DFT results

Within r2SCAN ΔSCF on r2SCAN+rVV10 geometries, a surface Co atom (bonded to 9 Co, and to Ga of the adsorbate; level with the adsorbate-free surface's top heavy atom; one of 3 alike) beside reacted GaMe3 (split into CH3Ga (on Co) and 2 × CH3 (on Co)) on bare Co(0001) (coverage 1.19 per nm²) (remark: its lab check passed, but had no case like this; other products may be lower; about the mean of a spin-split line) is found to have a cobalt 2p3/2 core-electron binding energy shift (ΔCEBE) from the same level in the substrate of -0.06 eV, a Co 2p3/2 initial-state shift vs. the substrate line of -0.10 eV and a final-state contribution to the Co 2p3/2 core-level shift relative to the substrate peak of 0.04 eV.
A surface Co atom (bonded to 7 Si, and to Cl of the adsorbate; 0.5 Å below the adsorbate-free surface's top heavy atom) beside reacted ZrCl4 (split into Cl3Zr (on Co and Si) and Cl (on Co and Si)) on adsorbate-free (111) surface of CoSi2 with Si/Co/Si as its top three atomic layers (0.91 nm⁻² coverage) was studied in r2SCAN ΔSCF on r2SCAN+rVV10 geometries (remark: its lab check passed, but had no case like this; other products may be lower), where its cobalt 2p3/2 core-electron binding energy shift (ΔCEBE) from the same level in the substrate equals -0.27 eV, its Co 2p3/2 initial-state shift vs. the substrate line equals -0.09 eV and its final-state contribution to the Co 2p3/2 core-level shift relative to the substrate peak equals -0.18 eV.